According to r2SCAN+rVV10, SnI4 adsorbed on α-cristobalite SiO2(101) with 4.9 single silanols per nm² (coverage 0.61 per nm², intact) has an adsorption-induced deformation energy of the surface of 0.13 eV, an energy cost of distorting the adsorbate from its free geometry to its adsorbed geometry of 0.03 eV, an adsorbate-surface interaction energy relative to the deformed fragments of -0.86 eV, a nonlocal dispersion component of E_ads of -0.44 eV, a ΔZPE_ads of 0.01 eV and a highest adsorbate harmonic frequency of 223 cm-1. According to r2SCAN+rVV10, dicobalt hexacarbonyl tert-butylacetylene adsorbed on fluorinated α-Al2O3(0001), with 15.3 bridging F per nm² (molecularly adsorbed at 0.73 per nm²) has an adsorption-induced deformation energy of the surface of 0.01 eV, an energy cost of distorting the adsorbate from its free geometry to its adsorbed geometry of 0.01 eV, an adsorbate-surface interaction energy relative to the deformed fragments of -0.70 eV and a nonlocal dispersion component of E_ads of -0.59 eV. According to r2SCAN+rVV10, AlCl3 on aminated m-HfO2(001) (3.8 bridging NH2 and 3.8 bridging OH per nm²) (molecularly adsorbed at 0.95 per nm²) (remark: the surface is metastable, as it has a lower form) has an adsorption-induced deformation energy of the surface of 0.62 eV, an energy cost of distorting the adsorbate from its free geometry to its adsorbed geometry of 0.83 eV, an adsorbate-surface interaction energy relative to the deformed fragments of -4.04 eV, a nonlocal dispersion component of E_ads of -0.44 eV, a ΔZPE_ads of 0.04 eV and a highest adsorbate harmonic frequency of 718 cm-1. At the r2SCAN+rVV10 level, NH3 adsorbed on bare W-terminated WC(0001) (molecularly adsorbed at 1.14 per nm²) shows an adsorption-induced deformation energy of the surface of 0.08 eV, an energy cost of distorting the adsorbate from its free geometry to its adsorbed geometry of 0.01 eV, an adsorbate-surface interaction energy relative to the deformed fragments of -1.42 eV, a nonlocal dispersion component of E_ads of -0.18 eV, a ΔZPE_ads of 0.12 eV and a highest adsorbate harmonic frequency of 3534 cm-1. At the r2SCAN+rVV10 level, ZnEt2 adsorbed on bare bixbyite In2O3(111) (molecularly adsorbed at 0.56 per nm²) (remark: at best metastable, as a reacted form is lower in r2SCAN+rVV10) shows an adsorption-induced deformation energy of the surface of 0.12 eV, an energy cost of distorting the adsorbate from its free geometry to its adsorbed geometry of 0.37 eV, an adsorbate-surface interaction energy relative to the deformed fragments of -1.95 eV and a nonlocal dispersion component of E_ads of -0.55 eV. According to r2SCAN+rVV10, EtOH adsorbed on bare β-Si3N4(0001) (coverage 0.67 per nm², intact) (remark: the surface is metastable, as it has a lower form; at best metastable, as a reacted form is lower in r2SCAN+rVV10) has an adsorption-induced deformation energy of the surface of 0.08 eV, an energy cost of distorting the adsorbate from its free geometry to its adsorbed geometry of 0.13 eV, an adsorbate-surface interaction energy relative to the deformed fragments of -0.71 eV and a nonlocal dispersion component of E_ads of -0.22 eV. At the r2SCAN+rVV10 level, BuPO3H2 adsorbed on TiN(111), with a full layer of O in the places of the next N (molecularly adsorbed at 0.68 per nm²) (remark: an idealized termination; at best metastable, as a reacted form is lower in r2SCAN+rVV10; a bond of the surface opens) shows an adsorption-induced deformation energy of the surface of 1.60 eV, an energy cost of distorting the adsorbate from its free geometry to its adsorbed geometry of 0.74 eV, an adsorbate-surface interaction energy relative to the deformed fragments of -4.38 eV and a nonlocal dispersion component of E_ads of -0.42 eV. According to r2SCAN+rVV10, phenol adsorbed on Ru(0001), with a quarter layer of O in hcp hollows (2×2) (molecularly adsorbed at 0.99 per nm²) has an adsorption-induced deformation energy of the surface of 1.37 eV, an energy cost of distorting the adsorbate from its free geometry to its adsorbed geometry of 0.81 eV, an adsorbate-surface interaction energy relative to the deformed fragments of -3.42 eV and a nonlocal dispersion component of E_ads of -0.80 eV.